Calculated properties

formula	space group	case	theory	remark	result
TaIr3Ga2	No. 123	at 5 GPa	r²SCAN+SOC	-	density of states within about 0.2 eV of the Fermi level 0.259 states/eV per atom
Co2Al	P63/mmc	-	MACE-MPA-0 (machine-learned potential)	-	elastic constant C44 26.92 GPa; Poisson's ratio (Hill average) 0.360; longitudinal speed of sound in a polycrystal 6.237 km/s; transverse speed of sound in a polycrystal 2.917 km/s; elastic Debye temperature 430.5 K
La4PdO8	No. 65	-	DFT-r2SCAN	doubtful	hole mass (harmonic mean over directions) 3.330 m_e
ScPtCuAl	F-43m	-	DFT-r2SCAN	-	formation energy -0.9 eV per atom
InCuS	No. 166	-	PET-OMat-S (machine-learned potential)	-	formation energy 0.0 eV per atom
MgB2Te4	I4/m	-	SevenNet-l3i5 (machine-learned potential)	-	shear modulus (Hill average) 12.99 GPa; Young's modulus (Hill average) 33.40 GPa; elastic constant C11 35.75 GPa; elastic constant C12 13.68 GPa; elastic constant C13 15.30 GPa; elastic constant C33 93.09 GPa
Ga2B4AsSb5	No. 25	-	MACE-MPA-0 (machine-learned potential)	-	elastic Debye temperature 308.4 K
Bi2PS	R-3m	-	DFT (LDA)	-	mean Fermi velocity 8.666 10⁵ m/s
theta-Al2O3	C2/m	+3.6% uniaxial strain along [100], other dimensions held	MACE-MPA-0 (machine-learned potential)	-	energy relative to the unstrained cell 10.00 meV/atom; uniaxial stress, positive in tension 8.928 GPa
HfMo6P4	No. 187	-	r²SCAN+SOC	-	density of states within about 0.4 eV of the Fermi level 0.626 states/eV per atom
Rh8Al5Ga3	R3	-	r²SCAN+SOC	doubtful: it includes the strain energy of another functional's geometry	energy relative to the P1 order with 58% unlike pairs -0.778 meV/atom
C2H12F6N6Ti	No. 12	-	HSE06+D3(BJ)	-	theoretical band gap 4.6 eV
TaW3	No. 71	+1.5% biaxial strain in the (100) plane	DFT-r2SCAN	-	volume 17 Å³ per atom
pyrite-type IrO2	-	-1.5% biaxial strain in the (001) plane	DFT-PBEsol	-	density of states within about 0.4 eV of the Fermi level 0.608 states/eV per atom; energy relative to the unstrained cell 7.119 meV/atom; mean in-plane stress, positive in tension -7.635 GPa
BaCaIr2O8	No. 5	-	CHGNet 0.3.0 (machine-learned potential)	-	volume 16 Å³ per atom
HfZr5GaSb2	No. 38	-	HISS+SOC	-	theoretical band gap 0.0 eV